reactant complex of the gas-phase oxidative addition Ru(CH3)Cp(CO) + HBr → RuH(CH3)CpBr(CO), S = 0
functional: ωB97X-D3(BJ)
Br-H distance (bond that the reaction breaks): 1.43 Å
Br-H Mayer bond order (bond that the reaction breaks): 0.93
Ru-Br distance (bond that the reaction forms): 2.51 Å
Ru-Br Mayer bond order (bond that the reaction forms): 0.51
Ru-H distance (bond that the reaction forms): 3.15 Å
Ru-H Mayer bond order (bond that the reaction forms): 0.02